1. Ag2GeSe2S (space group Cmc2_1): a search for surface states (r2SCAN+rVV10) calculated energy depth to which empty surface states extend into the bandgap 0.00 eV, calculated extent of occupied surface states into the band gap 0.00 eV, calculated total extent of surface states into the band gap 0.00 eV
2. rhombohedral aluminium carbide: a search for surface states (r2SCAN) calculated energy depth to which empty surface states extend into the bandgap 0.09 eV, calculated extent of occupied surface states into the band gap 0.00 eV, calculated total extent of surface states into the band gap 0.09 eV
3. strontium disulfide (space group I4/mcm): a search for surface states (r2SCAN+rVV10) (remark: may differ on a face or cut of like energy) calculated energy depth to which empty surface states extend into the bandgap 0.00 eV, calculated extent of occupied surface states into the band gap 0.00 eV, calculated total extent of surface states into the band gap 0.00 eV
4. HgZn2S3 (space group Cc): a search for surface states (r2SCAN+rVV10) (remark: may differ on a face or cut of like energy) calculated energy depth to which empty surface states extend into the bandgap 0.00 eV, calculated extent of occupied surface states into the band gap 0.04 eV, calculated total extent of surface states into the band gap 0.04 eV
5. Sr2Si5N8 (space group Pmn2_1): a search for surface states (r2SCAN) calculated energy depth to which empty surface states extend into the bandgap 0.94 eV, calculated extent of occupied surface states into the band gap 0.13 eV, calculated total extent of surface states into the band gap 1.07 eV
6. aluminum nitride (space group F-43m): a search for surface states (r2SCAN) calculated energy depth to which empty surface states extend into the bandgap 0.05 eV, calculated extent of occupied surface states into the band gap 0.55 eV, calculated total extent of surface states into the band gap 0.61 eV
7. Zn2SnGeN4 (space group Pmn21): a search for surface states (r2SCAN) calculated energy depth to which empty surface states extend into the bandgap 0.00 eV, calculated extent of occupied surface states into the band gap 0.09 eV, calculated total extent of surface states into the band gap 0.09 eV
8. BaCu2Se2 (space group Pnma): a search for surface states (r2SCAN+rVV10) (remark: may differ on a face or cut of like energy) calculated energy depth to which empty surface states extend into the bandgap 0.00 eV, calculated extent of occupied surface states into the band gap 0.00 eV, calculated total extent of surface states into the band gap 0.00 eV